Calculated properties

transition state of the gas-phase insertion MoH2(EtCp)2 + SiH2 → MoH(EtCp)2(SiH3), reaction step 1 of 2 on the singlet potential energy surface
functional: ωB97X-D3(BJ)
length of the Mo–H bond that is cleaved in the reaction: 1.73 Å
Mayer bond order of the Mo–H bond broken in the reaction: 0.53
molybdenum–silicon distance for the bond that the reaction forms: 3.37 Å
Mayer bond order (MBO) of the Mo–Si bond created during the reaction: 0.35
silicon–hydrogen distance for the bond that the reaction forms: 1.65 Å
Mayer bond order (MBO) of the Si–H bond created during the reaction: 0.42

the reactant complex of the gas-phase ligand exchange MoH2Cp2 + Al(N(CH3)2)3 → MoH(N(CH3)2)Cp2 + AlH(N(CH3)2)2, singlet
functional: ωB97X-D3(BJ)
length of the Mo–H bond that is cleaved in the reaction: 1.67 Å
Mayer bond order of the Mo–H bond broken in the reaction: 0.67
length of the Al–N bond that is cleaved in the reaction: 1.83 Å
Mayer bond order of the Al–N bond broken in the reaction: 1.03
molybdenum–nitrogen distance for the bond that the reaction forms: 3.82 Å
Mayer bond order (MBO) of the Mo–N bond created during the reaction: 0.00